DFT results

r2SCAN meta-GGA predicts that Ni5AuSn6 in R-3 (-2.25% biaxial strain in the (0001) plane, other dimensions held) has a density of states within about 0.4 eV of the Fermi level of 0.434 states/eV per atom, an energy relative to the unstrained cell of 15.84 meV/atom and a mean in-plane stress, positive in tension of -6.722 GPa. mBEEF predicts that Ti₂ZnN in R3̄m (remark: doubtful: it includes the strain energy of another functional's geometry) has a formation energy of -1.1 eV/atom.